Simulation summary

When RuO4 adsorbed on a full inhibitor layer of 1,2,4-triazole (bound by triazole → C2H2N3* + ½ H2; 5.4 per nm²), less one molecule per cell, on bare Cu(111) (1.48 nm² cell, gas at 10 Pa) is calculated with transition-state theory on optB88-vdW//r²SCAN+rVV10 (remark: not checked against measurements; the inhibitors move aside, over an unknown barrier; with estimated vibrations), the log10 of the equilibrium fractional coverage by the intact molecule, ignoring reactions (250 °C) is 0.0.
When HfCl4 adsorbed on a full inhibitor layer of butanethiol (bound by BuSH + OH* → C4H9S* + H2O; 5.7 per nm²) on native oxide of Co metal (wurtzite CoO(0001) model, 5.7 bridging OH groups per nm²) (1.40 nm² surface unit cell, gas-phase pressure of 10 Pa) is calculated with transition-state theory on r²SCAN+rVV10 (remark: not checked against measurements; with estimated vibrations), the log10 of the equilibrium fractional coverage by the intact molecule, ignoring reactions (250 °C) is -10.3.